First-principles data

formula & space group & case & theory & volume per atom [Å^3/atom] \\
\hline
Al$_{2}$B$_{3}$N$_{5}$ & I$\bar{4}$m2, no. 119 & at 8 gigapascals & DFT (r2SCAN) & 7.4 \\